Calculated properties

V adatom on VSi₂(101̄1) (C40 structure, Si-terminated), top atoms rearranged into the most stable geometry found in the bulk-terminated surface cell by DFT (PBEsol) (remark: the same calculation in r2SCAN missed its lab check on pure metals' adatoms; its lowest form is V on Si's site plus Si adatom; a lower path may exist; uses lower magnetic states in which it wasn't relaxed; this form of the face wouldn't be stable in equilibrium) → E_saddle (⊥ [010], relative to the unreconstructed defect) 1.34 eV
HfSi2 [Cmcm], interstitial Hf by DFT (PBEsol) (remark: the same calculation in r2SCAN missed its lab check on diffusion in compounds; its lowest form is Hf on Si's site plus Si interstitial; a lower path may exist) → Esp − E_unrec (∥ b), saddle point minus unreconstructed defect 4.13 eV, c-axis migration barrier 1.12 eV, c-axis diffusion activation energy Q, E_f + Em, stoichiometric composition at 300 °C 7.32 eV, migration barrier along the c axis relative to the lowest metastable state on the path 0.59 eV, transition-state energy for migration along the c axis, referenced to the unreconstructed defect 1.08 eV